Computed values

uncoated rutile-phase SnO2(110), ordered monolayer of the amine C18H39N (R-NH2 → RNH2*, R = octadecyl), 3.11 molecules/nm², 2 per cell; r2SCAN+rVV10 on rev-vdW-DF2 geometries (remark: this kind of calculation missed its lab check; sensitive to the slab's thickness; such changes were mostly too negative); coating-induced vacuum level shift without band bending: -2.48 eV
bare (110)-oriented copper surface, ordered monolayer of the carboxylic acid C13H26O2 (R-COOH → RCOO* + ½ H2, R = dodecyl), 4.46 molecules/nm², 2 per cell; rev-vdW-DF2 (remark: this kind of calculation missed its lab check; such changes were mostly too negative; a thicker slab binds a little more weakly); work function shift relative to the uncoated surface: -0.48 eV
bare rutile GeO2(110), ordered monolayer of the sulfonic acid C6H6O3S (R-SO3H → RSO3* + H*, R = phenyl, H* on a surface anion), 2.8 molecules per nm², 1 per cell; r2SCAN+rVV10 on rev-vdW-DF2 geometries (remark: this kind of calculation missed its lab check; sensitive to the slab's thickness; such changes were mostly too negative); coating-induced vacuum level shift without band bending: -2.47 eV
bare Al(111), ordered monolayer of the thiol C11H25NS (R-SH → RS* + ½ H2, R = 11-aminoundecyl), 3.63 molecules per nm², 1 per cell; r2SCAN+rVV10 on rev-vdW-DF2 geometries (remark: this kind of calculation missed its lab check; such changes were mostly too negative; a thicker slab binds a little more weakly); work function shift relative to the uncoated surface: -0.63 eV
bare (10-10) surface of GaN, ordered monolayer of the phosphonic acid C6H7O3P (R-PO(OH)2 → RPO3H* + H*, R = phenyl, H* on a surface anion), 2.43 molecules/nm², 2 per cell; BEEF-vdW on rev-vdW-DF2 geometries (remark: this kind of calculation missed its lab check; such changes were mostly too negative; protons moved, so the layer isn't quite the equation's product); coating-induced vacuum level shift without band bending: 0.62 eV
bare Ta(110), ordered monolayer of the amine C6H7N (R-NH2 → RNH2*, R = phenyl), 5.21 molecules per nm², 2 per cell; BEEF-vdW on rev-vdW-DF2 geometries (remark: this kind of calculation missed its lab check; such changes were mostly too negative; not every molecule is bonded to the surface); work function shift relative to the uncoated surface: -1.37 eV
bare AlN(10-10), ordered monolayer of the sulfonic acid C6H6O3S (R-SO3H → RSO3* + H*, R = phenyl, H* on a surface anion), 2.59 molecules per nm², 2 per cell; rev-vdW-DF2 (remark: this kind of calculation missed its lab check; such changes were mostly too negative); coating-induced vacuum level shift without band bending: -0.96 eV
bare (111)-oriented gold surface, ordered monolayer of the carboxylic acid C12H24O2 (R-COOH → RCOO* + ½ H2, R = undecyl), 5.49 molecules/nm², 2 per cell; rev-vdW-DF2 (remark: this kind of calculation missed its lab check; such changes were mostly too negative; without the herringbone reconstruction); work function shift relative to the uncoated surface: -0.95 eV
bare (100) surface of TiN, ordered monolayer of the thiol C11H25NS (R-SH → RS* + ½ H2, R = 11-aminoundecyl), 3.74 molecules/nm², 1 per cell; rev-vdW-DF2 (remark: this kind of calculation missed its lab check; such changes were mostly too negative); work function shift relative to the uncoated surface: 1.59 eV
bare MgO(100), ordered monolayer of the alcohol C10H5F17O (R-OH → RO* + H*, R = 1H,1H,2H,2H-perfluorodecyl, H* on a surface anion), 3.25 molecules per nm², 2 per cell; r2SCAN+rVV10 on rev-vdW-DF2 geometries (remark: this kind of calculation missed its lab check; such changes were mostly too negative; protons moved, so the layer isn't quite the equation's product); coating-induced vacuum level shift without band bending: 1.04 eV
bare (111)-oriented platinum surface, ordered monolayer of the amine C4H11N (R-NH2 → RNH2*, R = butyl), 3.75 molecules/nm², 1 per cell; BEEF-vdW on rev-vdW-DF2 geometries (remark: this kind of calculation missed its lab check; such changes were mostly too negative); work function shift relative to the uncoated surface: -3.07 eV
bare m-HfO2(-111) surface, ordered monolayer of the phosphonic acid C6H2F5O3P (R-PO(OH)2 → RPO3H* + H*, R = pentafluorophenyl, H* on a surface anion), 3.44 molecules/nm², 3 per cell; optB88-vdW on rev-vdW-DF2 geometries (remark: this kind of calculation missed its lab check; such changes were mostly too negative); coating-induced vacuum level shift without band bending: 0.00 eV
clean β-Mo2N (001) surface, ordered monolayer of the phosphonic acid C6H7O3P (R-PO(OH)2 → RPO3H* + ½ H2, R = phenyl), 3.69 molecules/nm², 2 per cell; r2SCAN+rVV10 on rev-vdW-DF2 geometries (remark: this kind of calculation missed its lab check; r2SCAN+rVV10's magnetism here may be an artefact; such changes were mostly too negative; protons moved, so the layer isn't quite the equation's product); work function shift relative to the uncoated surface: -1.17 eV
bare (0001)-oriented titanium surface, ordered monolayer of the thiol C6H6S (R-SH → RS* + ½ H2, R = phenyl), 4.49 molecules/nm², 2 per cell; r2SCAN+rVV10 on rev-vdW-DF2 geometries (remark: this kind of calculation missed its lab check; r2SCAN+rVV10's magnetism here may be an artefact; such changes were mostly too negative; a ring has leant over, and binds through its carbons; without spin, though the layer may be magnetic); work function shift relative to the uncoated surface: -1.98 eV
bare (110)-oriented niobium surface, ordered monolayer of the amine C8H19N (R-NH2 → RNH2*, R = octyl), 4.34 molecules/nm², 1 per cell; r2SCAN+rVV10 on rev-vdW-DF2 geometries (remark: this kind of calculation missed its lab check; such changes were mostly too negative); work function shift relative to the uncoated surface: -2.78 eV
bare (111)-oriented silver surface, ordered monolayer of the amine C18H39N (R-NH2 → RNH2*, R = octadecyl), 5.56 molecules/nm², 2 per cell; rev-vdW-DF2 (remark: this kind of calculation missed its lab check; such changes were mostly too negative; not every molecule is bonded to the surface); work function shift relative to the uncoated surface: -1.88 eV